Computed values

O vacancy with extra NH, near the a-Al2O3/a-SiO2 interface, z = 1.2 Å into amorphous Al2O3, with z = 0 at interface 1; TASK (remark: one site in one model; the glass itself may hold the carrier; the passivant doesn't stay bonded at the defect; the same calculation in HSE06 missed its lab check); E_t − E_v (+2/0), a-Al2O3 0.38 eV